DFT results

Q: What does optB86b-vdW give for Ruddlesden-Popper Fe2Sr3O6 [I4/mmm, no. 139] (applied [001]–[110] shear of +4.5%) (remark: not the ground state)?
A: The calculated bandgap is 0.00 eV.

Q: What does r2SCAN+D4 give for Ga2MgSe2Te2 [P1, no. 1]?
A: The calculated bandgap is 2.10 eV.